Simulation summary

Task: estimate the DFT (LDA) result for ordered BaIn₂.₅Al₁.₅ (space group P4̄m2) (2 GPa).
Answer: mean density of states in a window of roughly ±0.2 eV centred on EF 0.274 states/eV per atom

Q: What does HSEsol give for La₂MgO₄ (space group Cmce)?
A: The computed smallest valence-to-conduction band gap at the same k-point is 4.776 eV.

Task: estimate the HISS result for ordered Ga₀.₂In₀.₆Al₀.₂N (space group R3m).
Answer: computed VBM–CBM gap 1.9 eV

Q: What does SevenNet-l3i5 (machine-learned potential) give for Sn₂Ge₅Se₃Te₄ (space group Cm) ((100)-plane biaxial strain: +1%)?
A: The strain energy Es is 0.860 meV per atom and the average of the two in-plane principal stresses (tension taken as positive) is 0.471 GPa.

Q: What does MS2 give for Zn₃GeO₄ (space group P1)?
A: The computed smallest valence-to-conduction band gap at the same k-point is 2.230 eV.

Task: estimate the PBEsol+D3(BJ) result for PbZn5S4Te2 (space group R3).
Answer: formation energy -0.6 eV per atom

Q: What does DFT-PBEsol give for AuMgCaSi₂ (space group I4̄m2) (with the lattice vectors of SrMgAuSi₂)?
A: The mean density of states in a window of roughly ±0.2 eV centred on EF is 0.225 states/eV per atom, the Hill shear modulus is 39.72 GPa, the Young's modulus E in the Hill approximation is 98.47 GPa, the c11 is 112.6 GPa, the c12 is 24.72 GPa and the c13 is 39.50 GPa.

Q: What does vdW-DF-cx give for GaRu₂La (space group Cmcm) (remark: doubtful: it includes the strain energy of another functional's geometry)?
A: The formation energy is -0.2 eV per atom.

Q: What does DFT-PBEsol give for LiY2OsO6 (space group P21/c)?
A: The magnetic moment is 0.3 μB per atom.

Task: estimate the DFT (LDA) result for CuTlF₃ (space group Pm3̄m).
Answer: computed VBM–CBM gap 0.0 eV

Task: estimate the DFT-PBEsol result for Pd₃Pt₃ScY₅ (space group Imm2).
Answer: lowest ω_opt(Γ) (< 0 if imaginary) 38.49 cm^-1

Q: What does SevenNet-l3i5 (machine-learned potential) give for TaZrK₂O₆ (space group Fm3̄m) ((001)-plane biaxial strain: +1.5%)?
A: The V/N is 14 Å³/atom.

Task: estimate the DFT-PBEsol result for Ni₆Fe₆CoMn₃ (space group I4mm) (+1.5% [001] uniaxial strain).
Answer: magnetic moment 1.7 μB per atom

Q: What does DFT-PBEsol give for WMnBa₂O₆ (space group I4/mmm) (remark: not the ground state)?
A: The magnetic moment is 0.5 μB per atom.

Q: What does HSE06+D3 give for ZnGa2S4 (space group P-3m1) (at 2 GPa)?
A: The V/N is 20 Å³/atom.

Q: What does DFT-PBEsol give for Ni₃In₃Co₄ (space group P3m1)?
A: The V/N is 14 Å³/atom.